With DFT (LDA), we obtain for a neutral Cr interstitial in CrSnO2 (space group P63/mmc) (32-atom cell, from the pure elements) (remark: doubtful: it includes the strain energy of another functional's geometry) a formation energy E_f of 2.30 eV.
With optB86b-vdW, we obtain for a neutral N_i center in filled skutterudite CeFe4As12 (34-atom supercell, referenced to the pure elements) (remark: doubtful: it includes the strain energy of another functional's geometry) a formation energy E_f of 2.38 eV.
With DFT (r2SCAN), we obtain for a neutral V_P center (site 1 of 4) in InGa6P7 (space group Imm2) (28-atom supercell, referenced to the pure elements) a formation energy E_f of 3.85 eV.
With optB88-vdW, we obtain for a neutral S vacancy (site 2 of 2) in BaCu2S2 (space group Pnma) (40-atom cell, from the pure elements) (remark: doubtful: it includes the strain energy of another functional's geometry) a formation energy E_f of 3.43 eV.